At the r2SCAN level, the (101̄2) facet of Ti₂Sn in P6₃/mmc shows a work function of 4.08 eV.
According to r²SCAN+U, Na₂MnP₅O₁₅ in P2₁/m has a shear modulus of 25 GPa and a Young's modulus of 61 GPa.